Calculated properties

With DFT (PBEsol), we obtain for a substitutional C impurity at the N site in B2PN in P-4m2 (1 in 8) a theoretical maximum gap around the Fermi energy of 0.430 eV and a theoretical energy gap between occupied and unoccupied states of 0.000 eV.